First-principles data

Mg4SnSiO8 (C2/m) was studied in DFT-PBE, where its lattice constant a equals 10.41 Å, its lattice constant b equals 5.971 Å, its lattice constant c equals 6.033 Å, its density equals 4.039 g/cm³, its mean distance to the nearest neighbour equals 1.914 Å and its β of the conventional cell equals 125.3 °. Within PET-OMAD-S (machine-learned potential), InGaAlAs3 (Imm2) is found to have a bulk modulus of 61 GPa. Within MACE-MPA-0 (machine-learned potential), Al2NP (P3m1) is found to have a volume of 15 Å³/atom. Within HSE03, Ge2BiSbS5 (Cm) (remark: doubtful) is found to have a calculated band gap of 0.4 eV. Within DFT-PBEsol, LaAu2 (P6/mmm) is found to have a density of states within about 0.2 eV of the Fermi level of 0.795 states/eV per atom and a mean Fermi velocity of 4.549 10⁵ m/s. Within GFN1-xTB (tight binding), RuCo2NiSi8 (Cmmm) (+2% biaxial strain in the (001) plane) (remark: doubtful: it relaxed to a cell whose proportions differ from the given one's by over 8%) is found to have a volume of 15 Å³/atom. Within DFT-PBEsol, Au3CuNi2Sn2 (Amm2) (uniaxial [100] strain of -3.6%) is found to have a lattice constant a of 3.945 Å, a lattice constant b of 5.724 Å, a lattice constant c of 11.53 Å, a density of 12.87 g/cm³, a mean distance to the nearest neighbour of 2.570 Å and a shortest distance from Sn to its first shell of neighbours of 2.560 Å. Within HSE06@PBE, Cd2I3Cl (R-3m) (+1.6% (0001) biaxial strain) is found to have a calculated band gap of 2.7 eV.